DFT results

Task: estimate the PBEsol result for chalcopyrite CuBS<sub>2</sub> (+2.25% shear, axes [110] and [001]).
Answer: strain energy E<sub>s</sub> 1.861 meV atom⁻¹ and shear stress 1.923 GPa